Computed values

Formula; Symmetry; Method; Result
Rb2TiPoS2; Cmcm; r2SCAN+rVV10; "nearest neighbours (Ti–S) 2.39 Å; nearest neighbours (Ti–Po) 2.69 Å; nearest neighbours (Rb–S) 3.35 Å"
NpMgPd6; P4/mmm; r2SCAN; "nearest neighbours (Mg–Pd) 2.80 Å; nearest neighbours (Pd–Pd) 2.80 Å; nearest neighbours (Np–Pd) 2.87 Å"
La2MnO6; C2/c; r2SCAN+U; "nearest neighbours (Mn–O) 1.63 Å; nearest neighbours (La–O) 2.38 Å"
NaCdF3; R3c; r2SCAN; "nearest neighbours (Cd–F) 2.20 Å; nearest neighbours (Na–F) 2.25 Å"
Li3Ca2TaS6; C2/m; r2SCAN; "nearest neighbours (Ta–S) 2.47 Å; nearest neighbours (Li–S) 2.49 Å; nearest neighbours (Ca–S) 2.77 Å"
KAuIn3; I4mm; r2SCAN; "nearest neighbours (Au–In) 2.72 Å; nearest neighbours (K–In) 3.63 Å"
Fe15Ni; Pm-3m; r2SCAN; "nearest neighbours (Fe–Fe) 2.47 Å; nearest neighbours (Fe–Ni) 2.47 Å"
AgAu5Zn3; P6_3/mcm; r2SCAN; "nearest neighbours (Au–Zn) 2.59 Å; nearest neighbours (Ag–Ag) 2.81 Å; nearest neighbours (Au–Au) 2.81 Å"
SrIn5; Cmmm; r2SCAN; "nearest neighbours (In–In) 3.09 Å; nearest neighbours (Sr–In) 3.45 Å"
EuGeN2; I-42d; r2SCAN; "nearest neighbours (Ge–N) 1.87 Å; nearest neighbours (Eu–N) 2.55 Å"
Rb2Pu3O8(SeO3)2; P-1; r2SCAN+U; "nearest neighbours (Se–O) 1.69 Å; nearest neighbours (Pu–O) 1.76 Å; nearest neighbours (Rb–O) 2.88 Å"
SrY2AgAu2In3; Amm2; r2SCAN; "nearest neighbours (Ag–In) 2.81 Å; nearest neighbours (Au–In) 2.87 Å; nearest neighbours (Y–Au) 3.06 Å; nearest neighbours (Sr–Au) 3.19 Å"